DFT results

hybrid DFT (HSE06) run on monoclinic HfO₂ [P2₁/c], -2% (010) biaxial strain finished: calculated band gap = 5.76 eV; vs measured: unstrained HfO2 (monoclinic, P21/c): band gap = 5.8 eV
AM05 run on titanium molybdenum nitride TiMoN₂ [Pnnm] finished: calculated band gap = 0.00 eV
TPSS run on lithium lanthanum sulfide LiLaS₂ [I4₁/amd] finished: calculated band gap = 2.26 eV
DFT (r2SCAN) run on BaSrCu₄ intermetallic [Immm] finished: calculated band gap = 0.00 eV
HSE12s run on FeCoPt₂ intermetallic [P4/mmm] finished: calculated band gap = 0.00 eV
r2SCANh run on TeSe2 [C2/m], -1% uniaxial strain along [001] finished: calculated band gap = 0.82 eV
DFT-PBEsol run on YCuPdIn [F-43m], on the lattice of YPtPdIn finished: calculated band gap = 0.00 eV
AM05 run on PdCuZn₂ intermetallic [P4/mmm] finished: calculated band gap = 0.00 eV